triclinic CuCoAs$_2$O$_7$ (space group P1) | r2SCAN+U | magnetization M 0.00 Bohr magnetons per atom
rhombohedral Fr$_2$VI$_6$ (space group R$\bar{3}$m) | r2SCAN+U+rVV10 | magnetization M 0.15 Bohr magnetons per atom
Na3Cr3GeSe8 (space group R-3m) | r2SCAN meta-GGA | magnetization M 0.00 Bohr magnetons per atom
CaCr4C4 (space group I4/m) | r2SCAN meta-GGA | magnetization M 0.33 Bohr magnetons per atom
cubic NbFeCoZn (space group F$\bar{4}$3m) | r2SCAN meta-GGA | magnetization M 0.00 Bohr magnetons per atom
RbMnFeCl5 (space group C2/c) | r2SCAN+U+rVV10 | magnetization M 0.00 Bohr magnetons per atom
SnV3O8 (space group Cm) | r2SCAN+U | magnetization M 0.25 Bohr magnetons per atom
Na3Ca2NpS6 (space group C2/m) | r2SCAN meta-GGA | magnetization M 0.17 Bohr magnetons per atom
Cr3GeC2 (space group P63/mmc) | r2SCAN meta-GGA | magnetization M 0.35 Bohr magnetons per atom
monoclinic Sr$_3$Cu$_3$(PO$_4$)$_4$ (space group P2$_1$/c) | r2SCAN meta-GGA | magnetization M 0.04 Bohr magnetons per atom
rhombohedral Y$_3$Fe$_8$Ni (space group R$\bar{3}$m) | r2SCAN meta-GGA | magnetization M 1.53 Bohr magnetons per atom
CrRuO4 (space group Cmmm, no. 65) | r2SCAN+U | magnetization M 0.03 Bohr magnetons per atom
monoclinic Li$_3$PdNp$_2$S$_6$ (space group C2/m) | r2SCAN meta-GGA | magnetization M 0.00 Bohr magnetons per atom
trigonal Cs$_3$Hg$_2$PdF$_9$ (space group P$\bar{3}$m1) | r2SCAN meta-GGA | magnetization M 0.00 Bohr magnetons per atom
monoclinic Nb$_2$V$_3$W$_6$ (space group C2/m) | r2SCAN meta-GGA | magnetization M 0.00 Bohr magnetons per atom
MgMn3O7 (space group R-3) | r2SCAN+U | magnetization M 0.82 Bohr magnetons per atom